Computed values

Experimentally, CuN3 (I41/a) has a band gap of 4.17 eV. With PBE0, we obtain for CuN3 (I41/a) a calculated minimum direct band gap of 4.10 eV.